Simulation summary

Formula  Case  Method  Remark  BE(Ru 3d5/2) relative to the Fermi edge with single-line experimental calibration [eV]  XPS chemical shift of Ru 3d5/2 from the substrate component [eV]  Initial-state contribution to the substrate-referenced ruthenium 3d5/2 binding-energy shift [eV]  ΔBE_final(Ru 3d5/2) vs. substrate peak [eV]
Ru(0001) (clean surface)  surface Ru atom (bonded to 9 Ru, and to 2 C and Ru of the adsorbate; 0.2 Å above the adsorbate-free surface's top heavy atom; one of 2 alike) beside intact adsorbed tricarbonyl(1,3-cyclohexadiene)ruthenium, coverage 0.99 per nm²  r²SCAN ΔSCF on r²SCAN+rVV10 geometries  its lab check passed, but had no case like this; at best metastable, as a reacted form is lower  279.68  -0.32  -0.28  -0.04